Calculated properties

Calculations on HNMe2 adsorbed on Mo(110), with half a layer of O in threefold hollows (2×1) (coverage 0.89 per nm², intact) with r²SCAN+rVV10 yield a shortest bond from adsorbate N to surface Mo of 2.38 Å, a shortest hydrogen bond (N-H···O, from the adsorbate's H to the acceptor) of 2.23 Å and a largest change in C-N bond length on adsorption of 0.029 Å.